Compound	Symmetry	Theory	Remark	Formation energy [eV/atom]	experimental value
beta-InSe	P6₃/mmc	PBE+D3(BJ)	-	-0.48	InSe (phase not stated): formation enthalpy = -28.2 kcal/mol, or -0.611 eV/atom (298 K, combustion calorimetry)
PdNiGe₂	Pmc2₁	DFT-r2SCAN	-	-0.34	-
CrWCN	Pmm2	DFT-PBEsol	-	-0.38	-
In₂GeSiO₇	Cm	LAK	doubtful: it includes the strain energy of another functional's geometry	-2.28	-
monoclinic NaOH	-	PBE+D3(BJ)	doubtful: it includes the strain energy of another functional's geometry	-1.40	NaOH (rhombic, Cmcm): formation enthalpy = -425 kJ/mol (298 K)
Fe₂Ni₃	Immm	DFT-PBE	-	-0.06	-
GaAlB3N5	R3m	PET-OMat-S (machine-learned potential)	-	-0.78	-
PbSi₂N₄	Cc	SevenNet-l3i5 (machine-learned potential)	-	-0.14	-
PdSbTe	P213	PET-MAD-S 1.6 (machine-learned potential)	-	-0.37	-
Na₃BSe₂S	Cc	DFT-PBEsol	-	-0.83	-
Zr₅CN₄	I4/mmm	SevenNet-l3i5 (machine-learned potential)	-	-1.57	-
YRu₂P₂	I4/mmm	DFT-PBE	doubtful: it includes the strain energy of another functional's geometry	-1.03	-